formula; space group; system; functional; remark; result
IrRhHgGa; F-43m; -; RPA@r²SCAN; -; formation enthalpy -0.09 eV per atom
Sc3Y2N5; I4/mmm; -; hybrid DFT (HSE06); -; theoretical band gap 0.95 eV
Ga2Al2BSb5; R3m; -; DFT (PBEsol); -; formation enthalpy 0.09 eV per atom
Gd2BiO2; I4/mmm; -2% biaxial strain in the (001) plane; DFT (r2SCAN); -; "density of electronic states g(E) within roughly 0.2 eV on either side of the Fermi level 0.121 states/eV per atom; spin polarization ratio near the Fermi energy -3.38 %; highest spin magnetic moment among all atomic sites 6.907 μ_B; E_strained − E_unstrained 9.737 meV per atom; average in-plane stress (σ_xx + σ_yy)/2 (tensile > 0) -3.862 GPa"
ordered ZnS0.5Te0.5; R3m; ε_biax = +2% in the (10-10) plane; Stillinger-Weber (force field); -; volume per atom 24.8 Å³ per atom
FeNi7; Fm-3m; -; DFT (LDA); -; magnetization M 0.86 μ_B/atom
Al2BP3; P3m1; +2% uniaxial strain along [0001]; evGW0@r²SCAN; -; theoretical lowest direct bandgap 2.410 eV
TaIr2Cu; I4/mmm; -; hybrid DFT (HSE06); -; "elastic stiffness c13 263.4 GPa; elastic stiffness c33 365.1 GPa; elastic stiffness c44 159.8 GPa; Poisson's ratio ν_H in the Hill approximation 0.328; longitudinal wave velocity of the polycrystalline aggregate 4.896 km s⁻¹; polycrystalline shear wave velocity 2.476 km s⁻¹"
In3BP4; Pmm2; -; DFT (r2SCAN); -; theoretical lowest direct bandgap 0.791 eV
tulameenite (FePt2Cu); -; -; hybrid DFT (HSE06); without LO-TO splitting; highest optical phonon frequency at Γ 252 cm⁻¹
Li3MoO3F3; R3; -; DFT (PBEsol); -; total (electronic + ionic) dielectric constant 10.5
ordered Pt4PdZn0.5Hg0.5; I4/mmm; -; hybrid DFT (HSE06); -; density of electronic states g(E) within roughly 0.4 eV on either side of the Fermi level 0.817 states/eV per atom